First-principles data

1. amorphous 5:1:3 indium-gallium-zinc oxide, O atom (bonded to 2 In and 2 Zn at 1.97 to 2.09 Å), defect-free, melt-quenched sample 5: LAK on r2SCAN geometries (remark: such values missed their lab check; a learned potential made the glass; the sign means little, as η is near 1) ¹⁷O quadrupole coupling constant (C_Q) 2.28 MHz
2. amorphous 3:2:1 indium-gallium-zinc oxide, O atom (bonded to 3 In and 1 Ga; 2.88 Å from the defect) at an O vacancy holding two H (charge 0; as two H on metals; the missing O was bonded to 1 In and 2 Ga; nearest metals Ga at 2.1 Å, In at 2.1 Å, Ga at 2.4 Å, Ga at 3.2 Å and In at 3.7 Å): LAK on r2SCAN geometries (remark: such values missed their lab check; a learned potential made the glass) ¹⁷O quadrupole coupling constant (C_Q) 1.80 MHz
3. amorphous indium gallium oxide with an atomic In:Ga ratio of 1:2, O atom (bonded to 2 In and 1 Ga; 3.38 Å from the defect) at an O vacancy (charge +2; the missing O was bonded to 2 In and 2 Ga; nearest metals In at 2.0 Å, Ga at 2.3 Å, Ga at 2.4 Å, In at 2.5 Å and In at 3.5 Å): HSE06 on r2SCAN geometries (remark: such values missed their lab check; a learned potential made the glass; the sign means little, as η is near 1) ¹⁷O quadrupole coupling constant (C_Q) -2.97 MHz
4. amorphous In-Ga oxide (In:Ga = 1:5), O atom (bonded to 2 In and 1 Ga; to 2 In and 2 Ga without the defect; 2.35 Å from the defect) at an O vacancy holding one H (charge -1; as H on metal; the missing O was bonded to 3 Ga; nearest metals Ga at 2.0 Å, Ga at 2.2 Å, Ga at 2.2 Å, Ga at 3.4 Å and In at 3.5 Å): HSE06 on r2SCAN geometries (remark: such values missed their lab check; a learned potential made the glass; it may ionize in a larger cell; metals trap two of the electrons, and in HSE06 such forms are almost never as stable as charge +1) ¹⁷O quadrupole coupling constant (C_Q) -5.29 MHz
5. amorphous 10:1:1 indium-gallium-zinc oxide, O atom (bonded to 2 In and 1 Ga at 1.83 to 2.19 Å), defect-free, melt-quenched sample 7: r2SCAN with semicore states (remark: such values missed their lab check; a learned potential made the glass) ¹⁷O quadrupole coupling constant (C_Q) 5.13 MHz
6. amorphous gallium zinc oxide with an atomic Ga:Zn ratio of 1:1, O atom (bonded to 4 Zn; 3.21 Å from the defect) at an O vacancy (charge 0; the missing O was bonded to 1 Ga and 3 Zn; nearest metals Zn at 1.6 Å, Ga at 1.6 Å, Zn at 1.8 Å, Ga at 3.0 Å and Zn at 3.0 Å): LAK on r2SCAN geometries (remark: such values missed their lab check; a learned potential made the glass) ¹⁷O quadrupole coupling constant (C_Q) -2.08 MHz
7. amorphous In-Zn oxide (In:Zn = 2:1), O atom (bonded to 3 In and 1 Zn at 1.95 to 2.26 Å), defect-free, quenched sample 5: r2SCAN with semicore states (remark: such values missed their lab check; a learned potential made the glass) ¹⁷O quadrupole coupling constant (C_Q) -2.13 MHz
8. amorphous gallium zinc oxide with an atomic Ga:Zn ratio of 5:1, O atom (bonded to 3 Ga; 3.82 Å from the defect) at interstitial H (charge -1; as a hydroxyl; nearest metals Zn at 2.5 Å, Ga at 2.5 Å, Zn at 2.6 Å, Ga at 2.8 Å and Ga at 3.0 Å): r2SCAN (remark: such values missed their lab check; a learned potential made the glass; metals trap two of the electrons) ¹⁷O quadrupole coupling constant (C_Q) 6.31 MHz, EFG asymmetry parameter η 0.21
9. amorphous 2:1:3 indium-gallium-zinc oxide, O atom (bonded to 1 Ga and 3 Zn; 2.77 Å from the defect) at interstitial H (charge -1; as H on metal; nearest metals In at 1.8 Å, Ga at 1.9 Å, Zn at 2.5 Å, Zn at 3.2 Å and In at 3.3 Å): HSE06 on r2SCAN geometries (remark: such values missed their lab check; a learned potential made the glass; usually not the lowest form at this charge; includes a lasting rearrangement of the glass) ¹⁷O quadrupole coupling constant (C_Q) 2.77 MHz
10. amorphous 1:1:4 indium-gallium-zinc oxide, O atom (bonded to 1 Ga and 2 Zn at 1.86 to 1.95 Å), defect-free, melt-quenched sample 5: LAK on r2SCAN geometries (remark: such values missed their lab check; a learned potential made the glass) ¹⁷O quadrupole coupling constant (C_Q) 5.33 MHz
11. amorphous gallium zinc oxide with an atomic Ga:Zn ratio of 1:2, O atom (bonded to 1 Ga and 3 Zn; 3.78 Å from the defect) at an O vacancy holding two H (charge +2; as one H on metal and a hydroxyl; the missing O was bonded to 1 Ga and 3 Zn; nearest metals Ga at 1.7 Å, Zn at 2.1 Å, Zn at 2.3 Å, Zn at 2.9 Å and Ga at 3.4 Å): HSE06 on r2SCAN geometries (remark: such values missed their lab check; a learned potential made the glass) ¹⁷O quadrupole coupling constant (C_Q) 2.72 MHz
12. amorphous 2:3:1 indium-gallium-zinc oxide, O atom (bonded to 1 In and 2 Ga; 3.14 Å from the defect) at an O vacancy (charge +2; the missing O was bonded to 1 In, 2 Ga and 1 Zn; nearest metals In at 2.0 Å, Ga at 2.0 Å, Zn at 2.2 Å, Ga at 2.4 Å and Ga at 3.4 Å): LAK on r2SCAN geometries (remark: such values missed their lab check; a learned potential made the glass; includes a lasting rearrangement of the glass) ¹⁷O quadrupole coupling constant (C_Q) 5.36 MHz
13. amorphous indium gallium oxide with an atomic In:Ga ratio of 1:1, O atom (bonded to 2 In and 1 Ga; 3.53 Å from the defect) at interstitial H (charge -1; as a hydroxyl; nearest metals In at 2.5 Å, In at 2.5 Å, In at 2.6 Å, In at 2.8 Å and Ga at 3.0 Å): r2SCAN (remark: such values missed their lab check; a learned potential made the glass; metals trap two of the electrons, and in HSE06 such forms are almost never as stable as charge +1; includes a lasting rearrangement of the glass) ¹⁷O quadrupole coupling constant (C_Q) 5.77 MHz, EFG asymmetry parameter η 0.27
14. amorphous 1:3:6 indium-gallium-zinc oxide, O atom (bonded to 3 Ga at 1.84 to 1.93 Å), defect-free, melt-quenched sample 6: r2SCAN with semicore states (remark: such values missed their lab check; a learned potential made the glass) ¹⁷O quadrupole coupling constant (C_Q) 4.92 MHz
15. amorphous Ga-Zn oxide (Ga:Zn = 2:1), O atom (bonded to 3 Ga; 2.49 Å from the defect) at an O vacancy with one H 2.2 Å away (charge -1; as H on metal; the missing O was bonded to 2 Ga and 1 Zn; the metals nearest to the vacant site are Ga at 1.2 Å, Zn at 1.9 Å, Ga at 2.4 Å, Ga at 2.7 Å and Zn at 3.1 Å): r2SCAN (remark: such values missed their lab check; a learned potential made the glass; metals trap two of the electrons) ¹⁷O quadrupole coupling constant (C_Q) 5.57 MHz, EFG asymmetry parameter η 0.26
16. amorphous In-Ga-Zn oxide (In:Ga:Zn = 4:1:1), O atom (neighbours Zn at 1.97 Å (which has 4 O), In at 2.10 Å (5 O), In at 2.10 Å (5 O), In at 2.38 Å (4 O); 2.32 Å from the defect) at an O vacancy holding two H (charge 0; as two H on metals; the missing O was bonded to 3 In; nearest metals In at 2.1 Å, In at 2.2 Å, In at 2.2 Å, In at 3.0 Å and In at 3.4 Å): HSE06 on r2SCAN geometries (remark: such values missed their lab check; a learned potential made the glass) ¹⁷O quadrupole coupling constant (C_Q) 3.37 MHz, EFG asymmetry parameter η 0.66
17. amorphous 3:1:1 indium-gallium-zinc oxide, O atom (bonded to 2 In, 1 Ga and 1 Zn; 3.19 Å from the defect) at interstitial H (charge -1; as H on metal; nearest metals In at 1.8 Å, In at 2.0 Å, Ga at 3.2 Å, Zn at 3.3 Å and Ga at 3.5 Å): HSE06 on r2SCAN geometries (remark: such values missed their lab check; a learned potential made the glass; usually not the lowest form at this charge) ¹⁷O quadrupole coupling constant (C_Q) -2.67 MHz
18. amorphous In-Zn oxide (In:Zn = 1:2), O atom (bonded to 1 In and 3 Zn; 3.28 Å from the defect) at an O vacancy holding one H (charge -1; as H on metal; the missing O was bonded to 5 Zn; nearest metals Zn at 1.8 Å, Zn at 1.9 Å, Zn at 2.1 Å, Zn at 2.2 Å and Zn at 2.3 Å): LAK on r2SCAN geometries (remark: such values missed their lab check; a learned potential made the glass; it may ionize in a larger cell; metals trap two of the electrons, and in HSE06 such forms are almost never as stable as charge +1) ¹⁷O quadrupole coupling constant (C_Q) -1.47 MHz
19. amorphous Ga2O3 (a-Ga2O3), O atom (bonded to 3 Ga; 2.55 Å from the defect) at an O vacancy (charge 0; the missing O was bonded to 4 Ga; nearest metals Ga at 2.0 Å, Ga at 2.1 Å, Ga at 2.3 Å, Ga at 2.3 Å and Ga at 3.1 Å): LAK on r2SCAN geometries (remark: such values missed their lab check; a learned potential made the glass) ¹⁷O quadrupole coupling constant (C_Q) 4.18 MHz
20. amorphous indium zinc oxide with an atomic In:Zn ratio of 1:5, O atom (bonded to 4 Zn; 3.27 Å from the defect) at an O vacancy with one H 3.5 Å away (charge -1; as H on metal; the missing O was bonded to 1 In and 3 Zn; the metals nearest to the vacant site are In at 1.6 Å, Zn at 1.9 Å, Zn at 2.6 Å, Zn at 2.6 Å and Zn at 3.0 Å): r2SCAN (remark: such values missed their lab check; a learned potential made the glass; metals trap two of the electrons, and in HSE06 such forms are almost never as stable as charge +1; includes a lasting rearrangement of the glass) ¹⁷O quadrupole coupling constant (C_Q) 3.04 MHz, EFG asymmetry parameter η 0.60
21. amorphous indium zinc oxide with an atomic In:Zn ratio of 1:1, O atom (bonded to 3 In and 1 Zn; 3.92 Å from the defect) at interstitial H (charge +1; as a hydroxyl; nearest metals Zn at 2.2 Å, In at 2.6 Å, In at 2.7 Å, In at 2.7 Å and In at 2.9 Å): LAK on r2SCAN geometries (remark: such values missed their lab check; a learned potential made the glass) ¹⁷O quadrupole coupling constant (C_Q) -1.66 MHz
22. amorphous indium gallium oxide with an atomic In:Ga ratio of 2:1, O atom (bonded to 2 In and 1 Ga; 2.99 Å from the defect) at an O vacancy (charge +2; the missing O was bonded to 4 In; nearest metals In at 2.3 Å, In at 2.4 Å, In at 2.5 Å, In at 2.8 Å and In at 3.0 Å): HSE06 on r2SCAN geometries (remark: such values missed their lab check; a learned potential made the glass) ¹⁷O quadrupole coupling constant (C_Q) 5.33 MHz
23. amorphous In-Ga-Zn oxide (In:Ga:Zn = 1:4:1), O atom (bonded to 1 In and 2 Ga; 2.69 Å from the defect) at an O vacancy with one H 2.0 Å away (charge -1; as H on metal; the missing O was bonded to 1 In and 2 Ga; the metals nearest to the vacant site are Ga at 1.5 Å, In at 1.6 Å, Ga at 2.3 Å, Ga at 3.3 Å and Zn at 3.6 Å): LAK on r2SCAN geometries (remark: such values missed their lab check; a learned potential made the glass; metals trap two of the electrons, and in HSE06 such forms are almost never as stable as charge +1) ¹⁷O quadrupole coupling constant (C_Q) 4.06 MHz
24. amorphous 1:2:1 indium-gallium-zinc oxide, O atom (bonded to 3 Ga; 2.74 Å from the defect) at an O vacancy with one H 3.9 Å away (charge -1; as H on metal; the missing O was bonded to 2 Ga and 1 Zn; the metals nearest to the vacant site are Ga at 1.3 Å, Ga at 2.1 Å, In at 2.1 Å, Ga at 3.3 Å and Ga at 3.4 Å): r2SCAN (remark: such values missed their lab check; a learned potential made the glass; metals trap two of the electrons, and in HSE06 such forms are almost never as stable as charge +1) ¹⁷O quadrupole coupling constant (C_Q) 4.66 MHz, EFG asymmetry parameter η 0.39